Calculated properties

- monoclinic Sr₂Ca₂MgCdP₄ (Cm, no. 8): PBEsol calculated electronic band gap 1.00 eV
- monoclinic molybdenum palladium sulfide (MoPdS₄) (P2₁/c, no. 14): HSE06 calculated electronic band gap 0.00 eV
- orthorhombic Mo-Pt compound MoPt₂ (Immm, no. 71), (010) in-plane biaxial strain of -1%: r2SCAN calculated electronic band gap 0.00 eV
- orthorhombic scandium selenide (ScSe₃) (Cmcm, no. 63), -2.4% uniaxial deformation along [010]: LDA calculated electronic band gap 0.00 eV
- orthorhombic calcium niobium tin germanide (Ca₂Nb₂SnGe) (Cmcm, no. 63): r²SCAN+SOC calculated electronic band gap 0.00 eV
- tetragonal Mg-Y compound Mg₂Y₃ (P4/mmm, no. 123): HSE12s calculated electronic band gap 0.00 eV
- tetragonal LiBGeO₄ (I4̄, no. 82): PBEsol calculated electronic band gap 4.64 eV
- rhombohedral Pt-Ni-Al compound Pt₂NiAl₄ (R3̄m, no. 166): vdW-DF3-opt2 calculated electronic band gap 0.00 eV
- Ga5P2As2Sb (C2): HSE06 calculated electronic band gap 1.69 eV
- Sr2CaMgCu4P4 (C2/m): BEEF-vdW calculated electronic band gap 0.00 eV
- SnGe5SeTe5 (Cm), +3% uniaxial strain along [001], other dimensions held: HSE06 calculated electronic band gap 0.64 eV
- Sr2LuBiO6 (C2/m): HSE06 calculated electronic band gap 3.70 eV
- rhombohedral H₄MnBi₃NS₆ (R3, no. 146): r2SCAN calculated electronic band gap 1.37 eV
- IrAu7 (Fm-3m): LDA (VWN) calculated electronic band gap 0.00 eV
- NbMo2Se4Te2 (P-6m2), +0.8% uniaxial strain along [11-20]: HSE06+D3(BJ) calculated electronic band gap 0.00 eV
- rhombohedral P (R3̄m, no. 166), starting from the R3̄m structure: HSE12s calculated electronic band gap 0.00 eV; vs measured: P (black phosphorus): band gap 0.3 eV (multilayer)